First-principles data

At the HISS level, an O vacancy with added N near the interface of amorphous Al2O3 on amorphous InGaZnO4 (5.1 Å into the amorphous Al2O3 from interface 2) (remark: one site in one model; a metastable level in HSE06; includes a wider rearrangement of the stack; an unsure charge correction; the same calculation in HSE06 missed its lab check) shows a defect level (+4/+3) above EV of a-InGaZnO4 of 2.34 eV.
According to HISS, a vacant O site with 2 of the surrounding O atoms replaced by 2 N near the SiO2/InGaZnO4 interface (both amorphous, model 2) (a-InGaZnO4 side of interface 1, d = 1.2 Å) (remark: one site in one model; a metastable level in HSE06; includes a wider rearrangement of the stack; the same calculation in HSE06 missed its lab check) has a defect level (+3/+2) above EV of a-InGaZnO4 of 1.36 eV.
At the hybrid DFT (HSE06) level, O-deficient site (V_O) with added H close to the a-HfO2/a-InGaZnO4 interface (a-HfO2 side of interface 1, d = 5.7 Å) (remark: one site in one model; a metastable level; this method missed its lab check) shows a defect level (+2/+1) above EV of a-InGaZnO4 of 1.25 eV.